## ReEuH₉ (#194)
DFT-r2SCAN results
electron DOS mass mde: 0.76 m0
CB effective density of states at 300 K: 1.7e+19 cm⁻³
gap to the next-higher conduction band in the same spin channel: 0.91 eV
spin splitting between the conduction band edges: 0.29 eV
mh: 19 m0
effective hole mass for density of states calculations: 9.6 m0

## Ba3Y2O5Br2 (I4/mmm)
DFT-r2SCAN results
formation energy per atom: -3.2 eV/atom